Calculated properties

When the aqueous equilibrium [Ba(H2O)9]²⁺ + NH3 ⇌ [Ba(NH3)(H2O)8]²⁺ + H2O is calculated with r2SCAN-D4/SMD//B3LYP-D4 with 12 explicit outer waters (remark: the same calculation in ωB97M-V/SMD missed its lab check; the method's mean absolute error on like measurements is 2.9 log units), the log10 of the association constant at 25 °C is 1.5.
When the complexation equilibrium [Cu(H2O)4]⁺ + C5H10NO2S⁻ ⇄ [Cu(C5H10NO2S)(H2O)2] + 2 H2O in water (ligand, in any protonation state: L-methioninate) is calculated with DLPNO-CCSD(T)/CBS//B3LYP-D4 plus ωB97M-V/SMD solvation with no outer waters (remark: the same calculation in ωB97M-V/SMD missed its lab check; the method's mean absolute error on like measurements is 9.5 log units), the log10 of the association constant at 25 °C is 14.1.
We ran PBE0-D3(BJ)/SMD//B3LYP-D4 with no outer waters on the aqueous complexation reaction [Ce(H2O)8]³⁺ + C6H12NO4⁻ = [Ce(C6H12NO4)(H2O)4]²⁺ + 4 H2O (ligand, in any protonation state: bicinate) (remark: the same calculation in ωB97M-V/SMD missed its lab check; the method's mean absolute error on like measurements is 10.0 log units) and found that its log10 of the association constant at 25 °C is 13.6.
When the aqueous equilibrium [Ti(H2O)6]³⁺ + C2H4O7P2⁴⁻ ⇌ [Ti(C2H5O7P2)(OH)(H2O)3]⁻ + 2 H2O (ligand, in any protonation state: 1-hydroxyethane-1,1-diphosphonate) is calculated with PBE0-D3(BJ)/SMD//B3LYP-D4 with no outer waters (remark: the same calculation in ωB97M-V/SMD missed its lab check; the method's mean absolute error on like measurements is 10.0 log units), the log10 of the association constant at 25 °C is 53.1.
When the aqueous equilibrium [Au(C2H5NO2)(OH)(H2O)2]²⁺ + C2H4NO2⁻ ⇌ [Au(C2H4NO2)2]⁺ + 3 H2O (ligand, in any protonation state: glycinate) is calculated with PBE0-D3(BJ)/SMD//B3LYP-D4 with 12 explicit outer waters (remark: the same calculation in ωB97M-V/SMD missed its lab check; the method's mean absolute error on like measurements is 3.3 log units; a structure keeps a stray imaginary mode), the log10 of the association constant at 25 °C is 17.5.
When the aqueous complexation reaction [Rh(H2O)6]³⁺ + C2H4NO2⁻ = [Rh(C2H4NO2)(H2O)4]²⁺ + 2 H2O (ligand, in any protonation state: glycinate) is calculated with ωB97M-V/SMD//B3LYP-D4 with 12 explicit outer waters (remark: this method missed its lab check; the method's mean absolute error on like measurements is 2.5 log units; a structure keeps a stray imaginary mode), the log10 of the association constant at 25 °C is 18.1 and the standard Gibbs free energy of reaction at 25 °C is -103.4 kJ mol⁻¹.
When ligand exchange in water ([Mn(CH2N5)(H2O)5]⁺ + CH2N5⁻ ⇄ [Mn(CH2N5)2(H2O)4] + H2O) (ligand, in any protonation state: 5-aminotetrazolate) is calculated with ωB97M-V/SMD//B3LYP-D4 with no outer waters (remark: this method missed its lab check; the method's mean absolute error on like measurements is 9.3 log units), the log10 of the association constant at 25 °C is 3.6 and the standard Gibbs free energy of reaction at 25 °C is -20.3 kJ mol⁻¹.
We ran LC-ωPBE-D3(BJ)/SMD//B3LYP-D4 with no outer waters on the aqueous equilibrium [Y(C2O4)(H2O)7]⁺ + C2O4²⁻ ⇌ [Y(C2O4)2(H2O)4]⁻ + 3 H2O (ligand, in any protonation state: oxalate) (remark: the same calculation in ωB97M-V/SMD missed its lab check; the method's mean absolute error on like measurements is 10.4 log units) and found that its log10 of the association constant at 25 °C is 16.6.
When [Sc(H2O)7]³⁺(aq) + C6H5O7³⁻(aq) ⇌ [Sc(C6H5O7)(H2O)4](aq) + 3 H2O (ligand, in any protonation state: citrate) is calculated with r2SCAN-D4/SMD//B3LYP-D4 with no outer waters (remark: the same calculation in ωB97M-V/SMD missed its lab check; the method's mean absolute error on like measurements is 10.1 log units), the log10 of the association constant at 25 °C is 33.2.
When ligand exchange in water ([Ru(C2H3O2)(H2O)5]⁺ + C2H3O2⁻ ⇄ [Ru(C2H3O2)2(H2O)4] + H2O) (ligand, in any protonation state: acetate) is calculated with ωB97M-V/C-PCM//B3LYP-D4 with no outer waters (remark: the same calculation in ωB97M-V/SMD missed its lab check), the log10 of the association constant at 25 °C is 11.3.
We ran PBE0-D3(BJ)/SMD//B3LYP-D4 with 12 explicit outer waters on the aqueous complexation reaction [Fe(C3H4N2)2(H2O)4]3+ + C3H4N2 = [Fe(C3H4N2)3(H2O)3]3+ + H2O (ligand, in any protonation state: imidazole) (remark: the same calculation in ωB97M-V/SMD missed its lab check; the method's mean absolute error on like measurements is 3.3 log units) and found that its log10 of the association constant at 25 °C is 1.1.
When the aqueous equilibrium [Fe(C2H7NO)(H2O)4]²⁺ + C2H7NO ⇌ [Fe(C2H7NO)2(H2O)2]²⁺ + 2 H2O (ligand, in any protonation state: ethanolamine) is calculated with PBE0-D3(BJ)/SMD//B3LYP-D4 with no outer waters (remark: the same calculation in ωB97M-V/SMD missed its lab check; the method's mean absolute error on like measurements is 10.0 log units), the log10 of the association constant at 25 °C is 5.2.